HSE06-D3(BJ)//r2SCAN+rVV10 with a CCSD(T) cluster correction predicts that the etch step (*O)2SiF2 + HF(g) + H2O(g) → (*O)SiF3 + *OH + H2O(g) (HF breaking the Si-O back bond, with H2O as the proton's relay) on α-quartz SiO2(0001) with 9.7 F per nm² (1.44 nm² cell) (remark: r2SCAN+rVV10 missed its lab check on barriers; a barrierless path may exist; the saddle may be that of another motion) has an E_a (from the adsorbed state) of 0.94 eV, an E_TS (relative to separated reactants) of 0.29 eV and a reverse barrier from the adsorbed products of 0.72 eV.
HSE06-D3(BJ)//r2SCAN+rVV10 with a ωB97M-V cluster correction gives the etch step (*Ge)(*GeF)GeF2 + H2O(g) → (*Ge)GeF2(OH) + *GeHF (H2O breaking the Ge-Ge chain bond; once the site has reacted with 1 F2) on (110)-oriented germanium in which every top surface atom carries one F atom (A_cell = 1.36 nm²) (remark: r2SCAN+rVV10 missed its lab check on barriers) an E_a (from the adsorbed state) of 1.16 eV, an E_TS (relative to separated reactants) of 0.48 eV and an activation energy of the reverse reaction of 1.02 eV.